Calculated properties

Q: What does r2SCAN give for a Zn atom (neighbours O at 1.93, 1.95 and 2.09 Å; nearest metal Ga at 2.68 Å; 4.52 Å from the defect) at an O vacancy holding one H (charge 0; as H on metal; the missing O was bonded to 1 Ga and 3 Zn; nearest metals Ga at 1.8 Å, Zn at 2.0 Å, Zn at 2.0 Å, Zn at 2.6 Å and In at 3.3 Å) in a-InGaZnO (In:Ga:Zn = 1:3:6) (remark: not checked against measurements; a learned potential made the glass; the isotropic part lacks core polarization; this form is never the stable one in HSE06)?
A: The A_iso(⁶⁷Zn) is 42.5 MHz, the smallest-magnitude principal value of the ⁶⁷Zn hyperfine tensor is 29.8 MHz, the ⁶⁷Zn hyperfine tensor eigenvalue of second-largest magnitude is 40.7 MHz and the principal ⁶⁷Zn hyperfine coupling constant of largest magnitude is 56.9 MHz.

Q: What does HSE06 on r²SCAN+rVV10 geometries give for polar orthorhombic HfO2 with Ce substituting for 6.25% of the cations (-2% biaxially strained (001) film, disorder represented by a single Hf30Ce2O64 SQS, concerted polarization flip along the tetragonal pathway) (remark: not checked against measurements)?
A: The activation barrier for ferroelectric switching is 67.1 meV per formula unit.

Q: What does ωB97M-V with measured sublimation enthalpies and rev-vdW-DF2's formation energy of the solid give for the reaction Al(N(CH3)2)3(g) + Rh(CH2CHCH2)(CO)2(g) → RhAl(s) + CH3CHCH2(g) + HN(CH3)2(g) + 2 CH3NCH2(g) + 2 CO(g) (remark: this method missed its lab check)?
A: The 298 K reaction enthalpy is 0.57 eV.

Q: What does transition-state theory on HSE06-D3(BJ)//r²SCAN+rVV10 give for the reaction O-H* + AlMe2(OiPr) → O-AlMe(OiPr)* + CH4 (AlMe2(OiPr) = isopropoxodimethylaluminium) at a full inhibitor layer of acetic acid (bound by AcOH + OH* → C2H3O2* + H2O; 5.4 per nm²), less one molecule per cell, on amorphous Al2O3 with 7.2 OH per nm² (1.11 nm² cell, gas at 10 Pa) (remark: not checked against measurements; one patch of a glass that a learned potential made; the reference layer relaxed to a lower form; the slab has a lower form; with estimated vibrations)?
A: The activation energy of the reaction from the adsorbed state, from the local Arrhenius slope at 250 °C is 1.59 eV, the common logarithm of the forward reaction rate coefficient (per second, from the adsorbed state) at 250 °C is -1.8, the log10(k_−1/s⁻¹) for the reverse step at 250 °C is 7.5 and the lg of the reactive collision probability at the surface at 250 °C is -8.1.